Computed values

Task: estimate the r2SCAN meta-GGA result for LiZn2BO4 (Pmn2_1, No. 31).
Answer: hole mass in the heaviest direction 4.13 mₑ, holes' distance to the next band at their edge 0.42 eV, electrons' least distance to the next band, among the states near their edge 3.18 eV and holes' least distance to the next band, among the states near their edge 0.28 eV

Q: What does r2SCAN meta-GGA give for γ-Ge3N4 (Fd-3m)?
A: The hole mass in the heaviest direction is 1.13 mₑ, the holes' distance to the next band at their edge is 0.74 eV, the electrons' least distance to the next band, among the states near their edge is 0.00 eV and the holes' least distance to the next band, among the states near their edge is 0.00 eV.

Task: estimate the r2SCAN meta-GGA result for AgSeF5 (Fmm2, No. 42).
Answer: hole mass in the heaviest direction 18.22 mₑ, holes' distance to the next band at their edge 0.15 eV, electrons' least distance to the next band, among the states near their edge 1.65 eV, holes' least distance to the next band, among the states near their edge 0.06 eV and mean hole mass within the layers in r2SCAN 1.66 mₑ

Task: estimate the r2SCAN meta-GGA result for Na2ZnGeO4 (Pc).
Answer: hole mass in the heaviest direction 22.43 mₑ, holes' distance to the next band at their edge 0.20 eV, electrons' least distance to the next band, among the states near their edge 3.26 eV and holes' least distance to the next band, among the states near their edge 0.00 eV

Q: What does r2SCAN+rVV10 give for InSiHS (P2_1/m, No. 11) (remark: or more)?
A: The hole mass in the heaviest direction is 50 mₑ.

Task: estimate the r2SCAN meta-GGA result for monoclinic NaSbS2 (C2/c).
Answer: hole mass in the heaviest direction 0.913 mₑ, holes' distance to the next band at their edge 0.83 eV and greatest mass of either carrier in any direction 6.50 mₑ

Task: estimate the r2SCAN+D3 result for SbBr3 (antimony(III) bromide) (P31c, No. 159).
Answer: hole mass in the heaviest direction 1.243 mₑ, holes' distance to the next band at their edge 0.37 eV, ratio of the heavier carrier's mean mass to the lighter one's 1.28 and mean mass of the heavier carrier 1.24 mₑ

Q: What does r2SCAN+rVV10 give for Zn2P2Se6 (zinc phosphorus triselenide) (C2/m, No. 12)?
A: The hole mass in the heaviest direction is 4.08 mₑ, the holes' distance to the next band at their edge is 0.68 eV, the electrons' least distance to the next band, among the states near their edge is 0.89 eV, the holes' least distance to the next band, among the states near their edge is 0.40 eV, the distance from the electrons' edge to the other spin's is 0.00 eV and the distance from the holes' edge to the other spin's is 0.00 eV.

Q: What does r2SCAN meta-GGA give for LiSrAs (Pnma)?
A: The hole mass in the heaviest direction is 0.99 mₑ, the holes' distance to the next band at their edge is 0.11 eV, the electrons' least distance to the next band, among the states near their edge is 0.42 eV, the holes' least distance to the next band, among the states near their edge is 0.04 eV and the mean mass of the heavier carrier in r2SCAN is 0.50 mₑ.

Q: What does r2SCAN+rVV10 give for AgHgSI (P2_12_12_1, No. 19)?
A: The hole mass in the heaviest direction is 7.26 mₑ, the holes' distance to the next band at their edge is 0.09 eV, the electrons' least distance to the next band, among the states near their edge is 1.02 eV and the holes' least distance to the next band, among the states near their edge is 0.00 eV.

Q: What does r2SCAN+rVV10 give for Mg5SiSb2 (R-3m)?
A: The hole mass in the heaviest direction is 1.12 mₑ, the holes' distance to the next band at their edge is 0.25 eV, the electrons' least distance to the next band, among the states near their edge is 0.08 eV, the holes' least distance to the next band, among the states near their edge is 0.16 eV and the complexity factor of the electrons is 9.9.

Task: estimate the r2SCAN+rVV10 result for ThHfTe4I4 (C2, No. 5).
Answer: hole mass in the heaviest direction 21.38 mₑ, holes' distance to the next band at their edge 0.36 eV, electrons' least distance to the next band, among the states near their edge 0.46 eV, holes' least distance to the next band, among the states near their edge 0.25 eV, mean mass of the heavier carrier 1.59 mₑ and contrast between the electrons' and the holes' directions 34.0

Q: What does r2SCAN+rVV10 give for InTeI (Pmn2_1, No. 31)?
A: The hole mass in the heaviest direction is 3.61 mₑ, the holes' distance to the next band at their edge is 0.08 eV, the electrons' least distance to the next band, among the states near their edge is 0.39 eV, the holes' least distance to the next band, among the states near their edge is 0.00 eV and the mean electron mass within the layers is 0.25 mₑ.

Task: estimate the r2SCAN meta-GGA result for alamosite (lead(II) metasilicate).
Answer: hole mass in the heaviest direction 12.58 mₑ, holes' distance to the next band at their edge 0.03 eV, electrons' least distance to the next band, among the states near their edge 0.00 eV, holes' least distance to the next band, among the states near their edge 0.00 eV, distance from the electrons' edge to the other spin's 0.00 eV and distance from the holes' edge to the other spin's 0.00 eV

Task: estimate the r2SCAN meta-GGA result for CaMn2Bi2 (P-3m1).
Answer: hole mass in the heaviest direction 1.17 mₑ, holes' distance to the next band at their edge 0.00 eV, electrons' least distance to the next band, among the states near their edge 0.48 eV and holes' least distance to the next band, among the states near their edge 0.00 eV

Q: What does r2SCAN meta-GGA give for Li5ReO6 (P3112)?
A: The hole mass in the heaviest direction is 7.64 mₑ, the holes' distance to the next band at their edge is 0.13 eV, the electrons' least distance to the next band, among the states near their edge is 0.07 eV, the holes' least distance to the next band, among the states near their edge is 0.01 eV, the distance from the electrons' edge to the other spin's is 0.00 eV and the distance from the holes' edge to the other spin's is 0.00 eV.